Simulation summary

- NiPtCl6 (R-3, no. 148): GGA-PBEsol E_f -0.51 eV per atom
- HfNbSi (Ima2, no. 46): r2SCAN meta-GGA E_f -0.72 eV per atom